First-principles data

## Sc–N bond cleavage in Sc(OH)F(H2O)-NHSc(OH)2(H2O) (a cluster model of ScN) by HF2⁻ in aqueous solution, 3 extra explicit H2O, [etchant] = 1 M, incoming ligand coordinates to the metal first
B3LYP-D4/C-PCM results
remark: this method missed its lab check; the metal has fewer neighbors than in many solids, so may react far more easily than its film; the metal may hold too few waters; ωB97M-V's barriers on metals are below measured ones; forms with a further bridge, which can be much lower, were left out
free energy rise between the two structures that determine the ωB97M-V barrier (25 °C): 56.7 kJ mol⁻¹

## monoclinic zirconium(IV) oxide, N substituting for O neighboring N substituting for O (NO–NO), charge +2, spin 1, on the O site with 3 Zr at a mean 2.09 Å and the O site with 3 Zr at a mean 2.09 Å, about C1 symmetry, nucleus: O with 3 Zr at 2.07 to 2.12 Å, 2.67 Å from the atom with the most spin
HSE06 hybrid DFT results
remark: the ground state is unsure
principal component of A(¹⁷O) with the smallest absolute value: -1.96 MHz
¹⁷O principal hyperfine coupling constant (middle by magnitude): -2.08 MHz
principal component of A(¹⁷O) with the largest absolute value: -7.97 MHz
A_iso^core(¹⁷O): 1.44 MHz

## hydroxylated anatase TiO2(001) at a terminal OH coverage of 4.7 nm⁻², Ti atom (in C6H18N3O3Ti; bonded to 3 N, and to O of the surface) of the adsorbed product of the step O-Ti(NMe2)3* + O3 → O-Ti(NMe2)2(NMeCH2-OOOH)* (earlier: Ti(NMe2)4 binds at O-H and loses NMe2 as HNMe2), surface concentration Γ = 0.78 nm⁻²
r2SCAN ΔSCF on r2SCAN+rVV10 geometries results
remark: its lab check passed, but had no case like this; the real surface's full reconstruction is left out; its calibration, in a metal, may not carry over; the product may have lower forms; less sure for a transition metal in a compound
Ti 2p3/2 binding energy (referenced to the vacuum level of the adsorbate-free surface, calibrated to one measured line): 461.43 eV

## GaN(10-10) passivated with one NH2 group per top-layer Ga and one H atom per top-layer N, reaction N-H* + Ti(NMe2)4 → N-Ti(NMe2)3* + HNMe2 (first ligand exchange), lateral cell size 0.99 nm²
r2SCAN+rVV10 results
remark: charges from the smooth valence density
net Bader charge of the reacting H at the TS: 0.46 e
net Bader charge of the reacting Ti at the TS: 2.09 e

## substitutional Sb at the Al site 4.2 Å below the Al/Ru-terminated RuAl(110) surface
r2SCAN+rVV10 on rescaled rev-vdW-DF2 geometries results
remark: the same calculation in rev-vdW-DF2 missed its lab check on pure metals; the slab may have a lower magnetic state
substitutional impurity formation energy (μ_Sb set by gaseous SbH3 minus 3/2 H2, μ_Al by bulk solid Al): -0.35 eV

## an adlayer of AlF on Ir(100), 1.19 nm² cell
optB88-vdW//rev-vdW-DF2 results
remark: not checked against measurements; lies above a mixture of thinner and denser layers in rev-vdW-DF2
mean adsorption energy (per adsorbate, negative for favorable adsorption) at a surface density of 5.0 nm⁻²: -4.09 eV

## individual molybdenum atom adsorbed on Cu(111) with 1/4 ML of molybdenum embedded in the first atomic layer
GGA-PBEsol results
remark: functionals disagree on its spin; the added element's arrangement is assumed
nearest-neighbour distance to Cu at the saddle point for the most facile hop: 2.28 Å
saddle-point height over the outermost atom of the clean surface, lowest-energy hopping path: 1.42 Å
atoms-in-molecules (AIM) charge at the saddle point of the minimum-barrier hop: 0.22 e
absolute value of the Hirshfeld-projected spin moment on the adatom, easiest-hop TS: 0.09 μB

## wurtzite ZnO [P63mc], Mn on Zn's site, charge 0, spin 5/2, about C3v symmetry, nucleus: Zn with 4 O at 1.97 to 1.98 Å, 3.22 Å from the atom with the most spin, mean of 3 alike
r2SCAN on HSE06 geometries results
remark: the isotropic part lacks core polarization
isotropic hyperfine coupling constant of ⁶⁷Zn: 0.69 MHz
axial component (A∥ − A_iso)/2 of the ⁶⁷Zn hyperfine tensor: 0.12 MHz

## glassy GeSe, reaction Ge-Se + NH3 → Ge-NH2 + H-Se of one molecule with one Ge-Se bond, at one 2.43 Å bond picked for a low transition state, with the attacked Ge bonded to 2 Se and 2 Ge, and the leaving Se to 2 Ge at an angle of 94° to the bond, at the transition state
r2SCAN+rVV10 results
remark: a learned potential made the glass; the highest of 2 saddles
imaginary frequency (rest of the glass fixed): 368 cm⁻¹
distance of the departing selenium atom from the attacked germanium atom: 4.07 Å
Ge–N distance (attacked atom to the molecule's N): 1.88 Å
N–H distance (N from the molecule, H the transferred atom): 1.86 Å
Se···H distance (leaving atom to transferred atom): 1.49 Å

## polar Pca2₁ phase of Hf0.5Zr0.5O2 with 6.25 cat.% Ca and 12.5 cat.% Ta, fully relaxed, one Hf13Zr13Ta4Ca2O64 SQS, uniform shift-across (SA) switching path through Pbcm, O passing through the cation planes
GGA-PBEsol results
remark: not checked against measurements
polarization switching barrier: 142.6 meV per formula unit
end-point energy difference of the switching path (final minus initial) at fixed dopant arrangement: 3.0 meV per formula unit
switched charge density along c divided by two (Ps): 67.9 μC cm⁻²

## a-Ga-Zn-O (cation ratio Ga:Zn = 1:1), O atom (bonded to 2 Ga and 1 Zn at 1.83 to 1.93 Å), pristine structure from quench run 3
r2SCAN with semicore states results
remark: such values missed their lab check; a learned potential made the glass
oxygen-17 quadrupolar coupling C_Q: 6.15 MHz

## additional He atom in a-Ru50Ta50, mean of the per-cell values
r2SCAN meta-GGA results
remark: not checked against measurements; a learned potential made the glass
zero-point correction to the activation energy of permeation (from He gas): 0.07 eV

## reaction SiI2N(CH3)2* → N(CH3)2* + SiI2* on Mo/Si-terminated tetragonal MoSi2(110)
rev-vdW-DF2 results
remark: this method missed its lab check; an adsorbate has partly split; the barrier may be far too high, as the path may not begin at the reactant's lowest pose
energy barrier for the surface reaction from the adsorbed initial state: 1.23 eV

## Rh interstitial in a-Al2SiO5, charge state q = 0, lowest-energy site per supercell, averaged over supercells
r2SCAN meta-GGA results
remark: a learned potential made the glass
net Bader charge of Rh: -0.06 e
net magnetic moment (spin): 1 μB

## neutral aqueous hydrolysis of SiF3–OSiH3 (a cluster mimicking SiO2) at the Si–O bond, etchant at 1 mol/L, no additional explicit waters, associative path
ωB97M-V/C-PCM//B3LYP-D4 results
remark: this method missed its lab check; the change with temperature is unreliable
lg(k/s⁻¹) per bond from Eyring theory in pure H2O at 80 °C: -4.6
lg(k/s⁻¹) per bond from Eyring theory in pure H2O at 160 °C: -2.2

## glassy GeS2, reaction Ge-S + H2 → Ge-H + H-S of one molecule with one Ge-S bond, one typical bond, r = 2.26 Å, θ(Ge–S–Ge) = 83°, nearest neighbors of attacked Ge: 4 S, of leaving S: 2 Ge
PBE0-D3(BJ) on r2SCAN+rVV10 geometries results
remark: the same calculation in r2SCAN+rVV10 missed its lab check on reaction energies; a learned potential made the glass
ΔE_rxn (vs. free molecule + empty glass, negative = favourable): 0.34 eV

## wurtzite aluminium nitride [P63mc], Zr substituting for Al neighboring B substituting for Al (ZrAl–BAl), minimum-energy configuration at every charge state
HSE06 hybrid DFT results
remark: not checked against measurements
charge-state +1 relaxation volume, Fermi level pinned to the valence band edge: -2.2 Å^3
relaxation volume at charge +1, Fermi level at the bottom of the conduction band: 4.8 Å^3
change in formation energy per unit tensile biaxial strain in the (001) plane for charge state +1 with the Fermi level at the valence band maximum: 84 meV/%
strain derivative of the defect formation energy for uniaxial stress along [100] (tensile strain positive), charge state +1, EF at the VBM, minimum over defect orientations: 16 meV/%
maximum strain derivative of the defect formation energy over orientations, uniaxial tension along [100], charge state +1, Fermi level at the VBM: 36 meV/%

## orthorhombic Sb2Se3 [Pnma], W on Sb's site, on the 4c site with 5 Se neighbours at a mean 2.84 Å
r2SCAN+rVV10 results
remark: this charge state isn't settled
d_min(W–Se), q = +3: 2.28 Å
W off-site displacement, q = +3: 0.72 Å
d_min(W–Se), q = +2: 2.28 Å
W off-site displacement, q = +2: 0.78 Å
d_min(W–Se), q = 0: 2.46 Å
W off-site displacement, q = 0: 0.32 Å

## Si3H8* → SiH3SiHSiH3* + H* step on IrSi(011) with Si termination, axes b < a < c, and 8.9 Cl per nm² preadsorbed, lateral cell area: 1.57 nm²
RPBE//rev-vdW-DF2 results
remark: the reactant is unbound in this method, so this means little
energy barrier for the surface reaction from the adsorbed initial state: 1.96 eV

## the aqueous cleavage of the Si-O bond of Si(OH)3-OSiH3 (a cluster model of SiO2) by H3PO4, 6 further explicit waters, etchant at 1 mol/L, associative path
ωB97M-V/SMD//B3LYP-D4 results
remark: this method missed its lab check
in vacuo electronic energy contribution to the free energy of activation at 25 °C: 11.4 kJ mol⁻¹
continuum solvation term of the activation Gibbs energy ΔG‡ at 25 °C: -14.4 kJ mol⁻¹
ZPE contribution to ΔG‡ at 25 °C: 11.0 kJ mol⁻¹
ΔH_therm contribution to ΔG‡(25 °C): -0.5 kJ mol⁻¹
−TΔS‡ at 25 °C: 57.8 kJ mol⁻¹

## rutile SnO2 [P42/mnm], C on O's site, net spin 0 μB at charge +4 and 1 μB at charge +3, in a metastable form at charge +3
HISS results
remark: it has rearranged away from the named sites; one charge is never the lowest (negative U); the same atoms are lower as another defect; an unsure charge correction; this method missed its lab check
transition level ε(4+/3+) measured from the VBM: 3.17 eV
transition level ε(4+/3+) measured down from the CBM: 0.88 eV

## tantalum(III) nitride [P-6m2], V_Ta–Ar complex, Ar coordinated by 6 N and 8 Ta
r2SCAN meta-GGA results
nearest Ar–N separation: 2.44 Å
nearest Ar–Ta separation: 2.85 Å
off-centre distance of argon from the closest ideal tantalum site (vacated): 0.00 Å

## a single B adatom on Os(0001)
GGA-PBEsol results
remark: not checked against measurements
energy of adsorption from the free atom (negative for stable adsorption): -6.927 eV

## diamond-cubic Ge [Fd-3m], Al on Ge's site, at the measured lattice, charge -1, Td symmetry, local vibrational mode: the only one, 3-fold degenerate
r2SCAN meta-GGA results
mode kinetic energy fraction on the defect Al: 0.76
fraction of the mode's kinetic energy on a Ge atom 2.44 Å from the defect's Al atom (largest fraction among 4 such atoms): 0.06
fraction of the mode's kinetic energy on a Ge atom 2.44 Å from the defect's Al atom (2nd largest fraction among 4 such atoms): 0.06
3rd largest fractional contribution to the mode kinetic energy among the 4 Ge neighbors 2.44 Å away from the Al of the defect: 0.06
mode KE fraction on one Ge at 2.44 Å from defect Al (4th highest of 4 values): 0.06